DFT results

compound  symmetry  theory  mean atomic volume [Å³ per atom]
In4BSb5  R3m, no. 160  GGA-PBE  32.9